| Formula | Space group | Method | Remark | E_form [eV/atom] |
|---|---|---|---|---|
| NaLiSn₂Cl₆ | R3 | DFT (LDA) | doubtful: it includes the strain energy of another functional's geometry | -1.48 |
| YTiNb₂Ge₂ | P4mm | BEEF-vdW | - | -0.50 |
| K₆B₂Sb₃As | P1 | SevenNet-l3i5 (machine-learned potential) | - | -0.19 |
| Cs₂NaInBr₃Cl₃ | Fmm2 | DFT-PBEsol | - | -1.63 |
| KLiMgS2 | I-4m2 | DFT (r2SCAN) | - | -1.57 |
| NaLiBe₂Sb₂ | P3̄m1 | DFT-PBEsol | - | -0.20 |
| GaAlAsBi | P3m1 | PET-OMAD-S (machine-learned potential) | - | -0.10 |
| K₃TaS₄ | P4̄3m | SOGGA | - | -1.13 |
| HfPdNi | I4mm | DFT (r2SCAN) | - | -0.57 |
| Ba₂AuAs | R3̄m | RPA@r2SCAN | - | -1.05 |
| half-Heusler NbIrGe | F-43m | hybrid DFT (HSE06) | doubtful: it includes the strain energy of another functional's geometry | -0.83 |
| NaCuHgGeSSe3 | P1 | DFT-PBEsol | - | -0.40 |
| TaRhP | P6̄2m | DFT (LDA) | doubtful: it includes the strain energy of another functional's geometry | -0.87 |
| Ga2Al2N3P | Cmm2 | DFT-PBEsol | - | -0.69 |
| CaYZn₄ | F4̄3m | PET-OMat-S (machine-learned potential) | - | -0.30 |
| Mg₂AgInSe₄ | Cm | DFT-PBEsol | - | -0.77 |
| AgIn₃As₂Se₂ | P4̄m2 | DFT-PBEsol | - | -0.28 |
| ordered MgS₀.₈Te₀.₂ | I4̄ | DFT-PBEsol | - | -1.28 |
| Ga₄Al₂BAs₇ | R3m | PET-OMAD-S (machine-learned potential) | - | -0.21 |
| Ni₂Cu₂Sn | I4mm | MACE-MPA-0 (machine-learned potential) | - | 0.05 |
| MgLu2SiO6 | R-3 | rev-vdW-DF2 | doubtful: it includes the strain energy of another functional's geometry | -3.32 |
| ordered W₁.₅Mo₁.₅Pt | P4̄m2 | hybrid DFT (HSE06) | - | 0.01 |
| K2PbGeBr6 | R3 | hybrid DFT (HSE06) | - | -1.28 |
| In₂S₂BrI | Pmm2 | PET-OMat-S+D3(BJ) (machine-learned potential) | - | -0.80 |